DFT (PBE) gives an ultrathin sheet of TiSe2 a density of states within about 0.2 eV of the Fermi level of 0.272 states/eV per atom.
WC gives Fe2CoNi [Cm] a density of states within about 0.2 eV of the Fermi level of 0.926 states/eV per atom, a mean Fermi velocity of 2.595 10⁵ m/s, a spin polarisation near the Fermi level of -57.89 % and a largest spin moment on one atom of 2.589 μB.
DFT (PBEsol) gives CoTa2 [Fm-3m] a density of states within about 0.2 eV of the Fermi level of 1.167 states/eV per atom, a mean Fermi velocity of 3.321 10⁵ m/s, a spin polarisation near the Fermi level of 12.75 % and a largest spin moment on one atom of 0.536 μB.
r2SCAN+rVV10 gives Al4C2Si [R3m] a density of states within about 0.2 eV of the Fermi level of 0.291 states/eV per atom.
DFT-LDA gives ordered Si0.5Sn0.5 [Cm] (-1.5% biaxial strain parallel to (001)) a density of states within about 0.2 eV of the Fermi level of 0.070 states/eV per atom.
r2SCAN meta-GGA gives WP [P-6m2] (+2% strain along [11-20], no Poisson relaxation) a density of states within about 0.2 eV of the Fermi level of 0.394 states/eV per atom and a mean Fermi velocity of 6.599 10⁵ m/s.
r2SCAN meta-GGA gives HfWCSi [R3m] a density of states within about 0.2 eV of the Fermi level of 0.346 states/eV per atom and a mean Fermi velocity of 4.053 10⁵ m/s.
r2SCAN meta-GGA predicts that Au has a density of states within about 0.2 eV of the Fermi level of 0.263 states/eV per atom and a mean Fermi velocity of 14.49 10⁵ m/s.
DFT-LDA predicts that B2 CoGa [Pm-3m] has a density of states within about 0.2 eV of the Fermi level of 0.675 states/eV per atom and a mean Fermi velocity of 2.736 10⁵ m/s.
DFT-LDA predicts that Ag2BaSnS4 [C2/m] (cell parameters taken from Ag2PbSnS4) (remark: doubtful) has a density of states within about 0.2 eV of the Fermi level of 0.336 states/eV per atom.
DFT (PBE) gives HfN [P-6m2] a density of states within about 0.2 eV of the Fermi level of 0.791 states/eV per atom, a mean Fermi velocity of 3.340 10⁵ m/s and an energy relative to the rocksalt structure of 386.2 meV/atom.
DFT (PBEsol) gives VSnS4 [Cmmm] a density of states within about 0.2 eV of the Fermi level of 0.405 states/eV per atom, a spin polarisation near the Fermi level of 65.65 % and a largest spin moment on one atom of 1.079 μB.